DFT results

Q: What does HSE06 ΔSCF on r²SCAN+rVV10 geometries give for a C atom (in C9H21O3Ti; bonded to H, O and 2 C; one of 3 alike) of the adsorbed product of the step O-H* + Ti(OiPr)4 → O-Ti(OiPr)3* + iPrOH on hydroxylated m-ZrO<sub>2</sub>(001) at a bridging OH coverage of 7.5 nm⁻² (coverage 0.93 × 10¹⁴ cm⁻²) (remark: not checked against measurements; the product may have lower forms)?
A: The core-level C 1s binding-energy shift (relative to C bonded to H, O and 2 C in gaseous Ti(OiPr)4) is -0.41 eV.

Task: estimate the r²SCAN-D4/SMD//B3LYP-D4 result for the aqueous cleavage of the Ge-Ge bond of GeH2-Ge on an edge of a ten-atom cage cut from germanium and capped with H, as on a (100) face (a cluster model of germanium) by HF2⁻ (3 additional explicit water molecules, 1 M etchant, direct pathway without adduct formation) (remark: this method missed its lab check; the change with temperature is unreliable; rough, as its top isn't a saddle; ωB97M-V's barriers for Ge and SiGe are far above those from measured etch rates).
Answer: log10 of the pseudo-first-order Eyring rate constant per bond in s⁻¹ at 80 °C and 1 mol/L etchant -9.1